DFT results

1T-HfSe2 (space group P-3m1) by PBE+D3(BJ) (remark: without LO-TO splitting) -> maximum zone-center phonon frequency (no LO-TO splitting) 218 cm^-1
C2 Si1 Ti1 (space group P3m1) by PBE+D2 (remark: without LO-TO splitting) -> maximum zone-center phonon frequency (no LO-TO splitting) 731 cm^-1